DFT results

NbAl3 (I4/mmm), D022 structure, in biaxial tension in (110), equal strains in the plane, free along its normal; r2SCAN; average in-plane true stress at 12% biaxial strain: 23.1 GPa
CdTe (F-43m, #216), in biaxial tension in (100), equal strains in the plane, free along its normal; r2SCAN; average in-plane true stress at 0.8% biaxial strain: 0.31 GPa; average in-plane true stress at 2% biaxial strain: 0.76 GPa; average in-plane true stress at 4% biaxial strain: 1.41 GPa; average in-plane true stress at 6% biaxial strain: 1.99 GPa; average in-plane true stress at 8% biaxial strain: 2.51 GPa; average in-plane true stress at 10% biaxial strain: 2.98 GPa
LiTaO3 (R3c, #161), LiNbO3-type structure, in biaxial tension in (11-20), equal strains in the plane, free along its normal; RPBE; average in-plane true stress at 0.8% biaxial strain: 1.89 GPa; average in-plane true stress at 2% biaxial strain: 4.39 GPa; average in-plane true stress at 4% biaxial strain: 7.36 GPa; average in-plane true stress at 6% biaxial strain: 8.70 GPa
PtAl2 (Fm-3m), fluorite-type structure, in biaxial tension in (110), equal strains in the plane, free along its normal; r2SCAN (remark: past the first instability in r2SCAN); average in-plane true stress at 4% biaxial strain: 5.19 GPa; average in-plane true stress at 4.5% biaxial strain: 5.42 GPa; average in-plane true stress at 5% biaxial strain: 5.46 GPa; average in-plane true stress at 5.5% biaxial strain: 5.43 GPa; average in-plane true stress at 6% biaxial strain: 4.89 GPa